First-principles data

Crystal & Space group & Case & Theory & Result \\
\hline
V6Ru7 & R-3m & +1.5% uniaxial strain along [0001] & r²SCAN & a-axis length 4.738 Å; c-axis lattice parameter 27.04 Å; calculated density 9.602 g/cm3; average nearest-neighbor distance 2.486 Å; shortest bond length from Ru to its first coordination sphere 2.389 Å; d$_{max}$ from Ru to its first coordination shell 2.988 Å \\
BiYTl$_{2}$S$_{4}$ & P2/m, monoclinic & 46% unlike-species pairs, P2/m ordering & GGA-PBEsol & a-axis length 6.999 Å; cell parameter along the b axis 4.016 Å; c-axis lattice parameter 7.662 Å; calculated density 6.751 g/cm3; average nearest-neighbor distance 2.853 Å \\